{"compound": "VWO4", "space_group": "Pmn21", "system": "2 + 2 superlattice", "method": "vdW-DF-C09", "magnetic moment [μB per atom]": 0.3}
{"compound": "trigonal NaS2Sc", "space_group": "P3m1, No. 156", "method": "DFT-PBEsol", "strong-absorption onset (α = 10 μm⁻¹) [eV]": 2.484, "reflectance (589 nm) [%]": 27.35, "RI at 589 nm": 3.192, "589 nm extinction coefficient": 0.001, "RI at 193 nm": 1.591, "193 nm extinction coefficient": 1.615}
{"compound": "monoclinic HfNTiZr", "space_group": "Cm, No. 8", "system": "1 + 1 superlattice", "method": "SevenNet-0 (machine-learned potential)", "bulk modulus K [GPa]": 121}
{"compound": "LaYAg2", "space_group": "Fm-3m", "method": "PET-OMat-S (machine-learned potential)", "Voigt–Reuss–Hill shear modulus [GPa]": 15.52, "Hill-averaged Young's modulus [GPa]": 42.64, "single-crystal elastic constant C11 [GPa]": 76.67, "single-crystal elastic constant C12 [GPa]": 46.00, "single-crystal elastic constant C44 [GPa]": 15.65, "isotropic Poisson ratio (VRH)": 0.374}
{"compound": "SrH2S2", "system": "sheet, two layers, turned 180°, H over S", "method": "rVV10", "VBM depth below vacuum [eV]": 5.3}
{"compound": "TiCoNiAl2", "space_group": "Pm", "system": "1 + 1 superlattice", "method": "EAM (force field)", "remark": "doubtful: it relaxed to a cell whose proportions differ from the given one's by over 8%", "volume [Å^3/atom]": 15}
{"compound": "Cs2BiSbS4", "space_group": "R3m", "system": "1 + 1 superlattice", "method": "hybrid DFT (HSE06)", "formation enthalpy [eV/atom]": -0.7}
{"compound": "MoCo4Pt", "space_group": "F-43m", "method": "DFT-PBEsol", "formation enthalpy [eV/atom]": 0.0}